Formula, Space group, lab value, Theory, Remark, Result
Cs₂LiScI₆, "P3̄m1, No. 164", -, HSE06, -, electronic permittivity 3.73; refractive index 1.93; birefringence 0.015; reflectance below the gap 0.101; electronic polarisability 45.1 Å³ per formula unit
Mg₃InGaO₆, "R3m, No. 160", -, HSE06, -, electronic permittivity 3.19; refractive index 1.79; birefringence 0.052; reflectance below the gap 0.079; electronic polarisability 13.0 Å³ per formula unit
GaIrSe₃, "Pnma, No. 62", -, HSE06, -, electronic permittivity 7.66; refractive index 2.77; birefringence 0.454; reflectance below the gap 0.220; electronic polarisability 20.2 Å³ per formula unit
TlSmS2, R-3m, -, r²SCAN and r²SCAN+rVV10, -, electronic permittivity 6.69; ionic permittivity 15.2; refractive index 2.59; birefringence 0.073; reflectance below the gap 0.196; electronic polarisability 16.8 Å³ per formula unit
Sr₂Sc₂O₅, "C2/m, No. 12", -, r²SCAN, -, electronic permittivity 3.73; ionic permittivity 9.65; refractive index 1.93; birefringence 0.063; reflectance below the gap 0.101; electronic polarisability 15.1 Å³ per formula unit
Si₂TeSe₃, "Cm, No. 8", -, r²SCAN and r²SCAN+rVV10, -, electronic permittivity 5.28; ionic permittivity 1.27; refractive index 2.30; birefringence 0.528; reflectance below the gap 0.155; electronic polarisability 25.3 Å³ per formula unit
Sr₃La₃Zn₂RuO₁₂, "Cm, No. 8", -, r²SCAN and PBEsol+U, has imaginary modes, electronic permittivity 5.50; refractive index 2.35; birefringence 0.072; reflectance below the gap 0.162; electronic polarisability 41.8 Å³ per formula unit; highest polar longitudinal frequency 762 cm-1
Nd₃CuGeS₇, "P6₃, No. 173", -, HSE06, -, electronic permittivity 6.57; refractive index 2.56; birefringence 0.050; reflectance below the gap 0.192; electronic polarisability 40.9 Å³ per formula unit
BaMo2F8, Immm, -, r²SCAN+U and HSE06, -, electronic permittivity 2.56; ionic permittivity 4.29; refractive index 1.60; birefringence 0.111; reflectance below the gap 0.053; electronic polarisability 13.2 Å³ per formula unit
6H-Ba₃DyRu₂O₉, -, -, HSE06, -, electronic permittivity 5.59; refractive index 2.36; birefringence 0.504; reflectance below the gap 0.164; electronic polarisability 31.6 Å³ per formula unit
Sr₃CuPtO₆, "C2/c, No. 15", -, HSE06, -, electronic permittivity 4.19; refractive index 2.05; birefringence 0.205; reflectance below the gap 0.118; electronic polarisability 18.7 Å³ per formula unit
kesterite Cu₂BeSnSe₄, -, -, r²SCAN, -, electronic permittivity 11.0; ionic permittivity 2.30; refractive index 3.32; birefringence 0.015; reflectance below the gap 0.289; electronic polarisability 31.7 Å³ per formula unit
Ba₂MnTaO₆, "I4/mmm, No. 139", -, r²SCAN+U and HSE06, -, electronic permittivity 4.72; ionic permittivity 24.4; refractive index 2.17; birefringence 0.147; reflectance below the gap 0.136; electronic polarisability 17.8 Å³ per formula unit
NaIO₃, "Pnma, No. 62", "refractive index = 1.58 (orthorhombic, at 589 nm, least principal value)", HSE06, -, electronic permittivity 3.07; refractive index 1.75; birefringence 0.159; reflectance below the gap 0.075; electronic polarisability 7.20 Å³ per formula unit
AgBi₂F₁₂, "P1̄, No. 2", -, r²SCAN+rVV10 and HSE06, -, electronic permittivity 2.65; ionic permittivity 3.42; refractive index 1.63; birefringence 0.078; reflectance below the gap 0.057; electronic polarisability 18.1 Å³ per formula unit
LiBaB₃S₆, "Cc, No. 9", -, HSE06, -, electronic permittivity 3.86; refractive index 1.96; birefringence 0.352; reflectance below the gap 0.106; electronic polarisability 28.9 Å³ per formula unit
AgP₃Se₆, "C2, No. 5", -, r²SCAN and r²SCAN+rVV10, -, electronic permittivity 10.1; ionic permittivity 31.0; refractive index 3.17; birefringence 0.979; reflectance below the gap 0.271; electronic polarisability 42.9 Å³ per formula unit
V3O7, Pmmn, -, HSE06, -, electronic permittivity 4.42; refractive index 2.10; birefringence 0.364; reflectance below the gap 0.126; electronic polarisability 15.3 Å³ per formula unit
Mn2FeTaO6, R3, -, HSE06, -, electronic permittivity 5.03; refractive index 2.24; birefringence 0.082; reflectance below the gap 0.147; electronic polarisability 15.3 Å³ per formula unit
BaSm₂NiO₅, "Immm, No. 71", -, r²SCAN+U and HSE06, -, electronic permittivity 4.20; ionic permittivity 22.0; refractive index 2.05; birefringence 0.041; reflectance below the gap 0.118; electronic polarisability 16.0 Å³ per formula unit
CaMnTe₂, "P3̄m1, No. 164", -, r²SCAN+rVV10 and HSE06, -, electronic permittivity 7.70; ionic permittivity 8.66; refractive index 2.77; birefringence 0.020; reflectance below the gap 0.221; electronic polarisability 18.6 Å³ per formula unit
CuGaAlO₄, "P4₁22, No. 91", -, r²SCAN and HSE06, -, electronic permittivity 3.74; ionic permittivity 6.70; refractive index 1.93; birefringence 0.090; reflectance below the gap 0.101; electronic polarisability 7.78 Å³ per formula unit
CaAgF₅, "P1̄, No. 2", -, r²SCAN and HSE06, has imaginary modes, electronic permittivity 2.63; ionic permittivity 3.69; refractive index 1.62; birefringence 0.134; reflectance below the gap 0.056; electronic polarisability 9.54 Å³ per formula unit
Ba₂BiFeS₅, "Pnma, No. 62", -, HSE06, -, electronic permittivity 6.20; refractive index 2.49; birefringence 0.044; reflectance below the gap 0.182; electronic polarisability 36.0 Å³ per formula unit
Mg(ClO₄)₂, "P2₁/c, No. 14", -, HSE06, -, electronic permittivity 2.27; refractive index 1.51; birefringence 0.006; reflectance below the gap 0.041; electronic polarisability 10.0 Å³ per formula unit
GeRuS, Pmn21, -, HSE06, -, electronic permittivity 15.4; refractive index 3.93; birefringence 0.302; reflectance below the gap 0.353; electronic polarisability 9.45 Å³ per formula unit
Sr3Ca5Te8, R-3m, -, r²SCAN and r²SCAN+rVV10, -, electronic permittivity 5.72; ionic permittivity 5.24; refractive index 2.39; birefringence 0.002; reflectance below the gap 0.168; electronic polarisability 79.0 Å³ per formula unit
Sc₄In₂O₉, "P3̄c1, No. 165", -, HSE06, -, electronic permittivity 4.03; refractive index 2.01; birefringence 0.056; reflectance below the gap 0.112; electronic polarisability 21.7 Å³ per formula unit
CuGeTeO₆, "C2/c, No. 15", -, HSE06, -, electronic permittivity 3.92; refractive index 1.98; birefringence 0.135; reflectance below the gap 0.108; electronic polarisability 11.5 Å³ per formula unit
LiTaSiO5, C2/c, -, r²SCAN, has imaginary modes, electronic permittivity 3.48; refractive index 1.87; birefringence 0.145; reflectance below the gap 0.091; electronic polarisability 10.3 Å³ per formula unit; highest polar longitudinal frequency 1075 cm-1
YAsTe, Pnma, -, r²SCAN and r²SCAN+rVV10, -, electronic permittivity 18.0; ionic permittivity 6.37; refractive index 4.25; birefringence 0.631; reflectance below the gap 0.383; electronic polarisability 15.3 Å³ per formula unit
InGaVF₆, "P312, No. 149", -, r²SCAN+U and HSE06, -, electronic permittivity 2.46; ionic permittivity 8.40; refractive index 1.57; birefringence 0.002; reflectance below the gap 0.049; electronic polarisability 11.5 Å³ per formula unit